[hybrid DFT (HSE06)] CrSn2 (space group P6422) (remark: not the ground state): net moment = 1.25 μB per atom
[PBE+U] MgCoO2 (space group Pmn21): net moment = 0.75 μB per atom